DFT results

Task: estimate the r2SCAN+D4 result for YbGe2As2 (R-3m).
Answer: volume per atom 21.8 A^3/atom